DFT results

Compound, Case, Functional, Remark, ¹⁷O A_iso [MHz], A_dip(¹⁷O) (A∥ = A_iso + 2A_dip) [MHz]
theta-Al₂O₃, "Mg_Al–Hᵢ pair, charge -1, spin 1/2, on the Al site with 6 O at a mean 1.93 Å, about C1 symmetry, nucleus: O with 3 Al at 1.79 to 1.95 Å and 1 Mg at 2.07 Å, 2.3 Å from the atom with the most spin", r2SCAN on HSE06 geometries, this charge is never the stable one; in a test radical the isotropic part was over 25% off the all-electron value, -32.2, -5.74